Calculated properties

crystal  space group  case  theory  remark  result
zinc-blende BP  F-43m  Ru on B's site  HSE06  -  ZPL position for hole capture by a center of charge 0 1.16 eV; reorganisation energy λ for hole capture by a centre of charge 0 0.33 eV; average phonon energy for hole capture in charge state 0 46 meV; lower bound to the Huang-Rhys S factor for hole capture at a centre in charge state 0 7.2; classical activation energy for non-radiative capture of a hole by the defect with charge 0 0.52 eV; E_em (radiative h⁺ capture, initial charge 0) 0.83 eV
thermal ALD of NiSi2 on Si-terminated NiSi2(111) from NiCp(NO), then Si2H6  -  doses: 10 Pa for 2 s then 100 Pa for 10 s, with 5 s purges  a mean-field microkinetic model on optB88-vdW//rev-vdW-DF2 (worse than guessing on published processes)  this model missed its lab check; growth from the precursor alone may be false; the model has no sink for the precursor's carbon, so any that stays limits growth; saturation is unsure, as dense layers rebuild the surface; no growth of NiSi2, with solid Si3N4 favoured; that may be false, as this functional puts deposition too far uphill  net Ni atom uptake per ALD cycle at 100 °C 0.00 atoms/nm²; net Si atom uptake per ALD cycle at 100 °C 0.00 atoms/nm²; net Ni atom uptake per ALD cycle at 200 °C 0.00 atoms/nm²; net Si atom uptake per ALD cycle at 200 °C 0.00 atoms/nm²
GaN(0001) with NH3 on one quarter of the topmost Ga atoms and NH2 on all the others  -  band of the symmetric N-H stretch of weakly hydrogen-bonded NH2 bonded to Ga (6 modes per cell), 1.0 nm² surface cell  PBEsol  not checked against measurements; the slab has an unscreened polarization field; rough, from few k-points  IR intensity per cell summed over both in-plane directions 190 km/mol
alpha-quartz GeO2  -  boron interstitial  HSE06  a lower state may be missing; this method missed its lab check  highest stable charge state 3 e; q_min (lowest stable charge state) -1 e